At the rev-vdW-DF2 level, the reaction W((CH3)3CN)2(N(CH3)2)2* → W((CH3)3CN)2(N(CH3)2)* + N(CH3)2* on W(110) shows a W-N bond length in the transition state (breaking bond) of 3.57 angstrom, a magnitude of the TS imaginary frequency with the slab atoms held fixed of 122 cm⁻¹, a Bader charge on the adsorbate in the transition state (net) of -1.33 e and a ΔZPE‡ (forward) of -0.06 eV.